Crystal & Symmetry & System & Theory & Remark & ²⁷Al isotropic hyperfine coupling constant [MHz] & ²⁷Al dipolar hyperfine coupling b (A_∥ = a_iso + 2b) [MHz] \\
\hline
2H-AlN & - & Ge_Al–Vac_Al pair, charge 0, spin 1, about C1 symmetry, nucleus: Al with 4 N at 1.87 to 1.92 Å, 4.59 Å from the atom with the most spin & PBEsol on HSE06 geometries & the isotropic part lacks core polarization & -10.7 & 0.37 \\
α-Al2O3 & R-3c & Mo_i, charge +2, spin 1, about S6 symmetry, nucleus: Al with 6 O at 1.82 to 2.00 Å, 3.71 Å from the atom with the most spin, mean of 6 alike & HSE06 & the isotropic part lacks core polarization & 3.44 & 0.57 \\